Calculated properties

At the r2SCAN+rVV10 with HSE06 band edges level, cubic Pd(111)/tetragonal ZnSb2O6(100) (remark: this method failed a lab check: a barrier's change between two metals on one substrate) shows an n-type Schottky barrier height of 0.26 eV and a p-type Schottky barrier height of 2.55 eV. According to r2SCAN with HSE06 band edges, a VB contact on InAs(100) (remark: this method failed its lab check) has an n-type Schottky barrier height of -0.34 eV and a p-type Schottky barrier height of 0.59 eV. According to r2SCAN+rVV10 with HSE06 band edges, Cmcm ZrSi2(010) on Fm-3m BaF2(111) (remark: this method failed a lab check: a barrier's change between two metals on one substrate) has an n-type Schottky barrier height of 1.90 eV and a p-type Schottky barrier height of 6.93 eV. According to r2SCAN with HSE06 band edges, Ta5Si3 on Si(001), with segregated Sn (remark: this method failed its lab check) has an n-type Schottky barrier height of 0.50 eV and a p-type Schottky barrier height of 0.62 eV. According to r2SCAN+rVV10 with HSE06 band edges, the Au(111)–HfO2(001) (baddeleyite structure) interface has an n-type Schottky barrier height of 2.20 eV. Experimentally, Au on HfO2 has a Schottky barrier for electrons of 3.7 eV (ALD film on (100) Si, internal photoemission). According to r2SCAN with HSE06 band edges, a ZrRu2 contact on AlN(000-1) (remark: this method failed its lab check) has an n-type Schottky barrier height of 1.21 eV and a p-type Schottky barrier height of 4.39 eV. At the r2SCAN+rVV10 with HSE06 band edges level, Fm-3m YB12(100) on P21/c Ca3WO6(010) (remark: this method failed a lab check: a barrier's change between two metals on one substrate) shows an n-type Schottky barrier height of 0.35 eV and a p-type Schottky barrier height of 4.27 eV. According to r2SCAN+rVV10 with HSE06 band edges, cubic V(100)/orthorhombic In4Se3(010) (remark: this method failed a lab check: a barrier's change between two metals on one substrate) has an n-type Schottky barrier height of 0.07 eV and a p-type Schottky barrier height of 0.55 eV.